First-principles data

polar Pca2₁ HfO₂ containing Ba on 3.12% of cation sites together with compensating O-site vacancies on 1.56% of O sites, (111) thin film, in-plane biaxial strain -1%, one Hf₃₁BaO₆₃ quasirandom supercell, homogeneous ferroelectric switching along the polar/spacer layer-exchange path; r2SCAN+rVV10; mean anion–cation relative displacement: 0.550 Å; effective anion charge averaged over the switching path: -1.95 e
Be-Si co-doped wurtzite AlN with 12.5% Be and 12.5% Si on the cation sites, stress-free, single Al₃₆Be₆Si₆N₄₈ special quasirandom structure, collective polarization reversal through the hexagonal-BN-like intermediate; r2SCAN+rVV10; mean anion–cation relative displacement: 1.162 Å; effective anion charge averaged over the switching path: -2.98 e
ZrO₂:(Y,Nb) in the polar Pca2₁ phase, on 12.5% and 12.5% of cation sites respectively, zero stress, single Zr₂₄Y₄Nb₄O₆₄ SQS cell, homogeneous polarization switching with polar and spacer layers interchanged; r2SCAN+rVV10; mean anion–cation relative displacement: 0.562 Å; effective anion charge averaged over the switching path: -1.97 e
Te-alloyed polar Pca2₁ ZrO₂ with Te on 3.12% of cation sites, zero stress, single Zr₃₁TeO₆₄ SQS cell, homogeneous polarization switching with polar and spacer layers interchanged; r2SCAN+rVV10; mean anion–cation relative displacement: 0.569 Å; effective anion charge averaged over the switching path: -1.93 e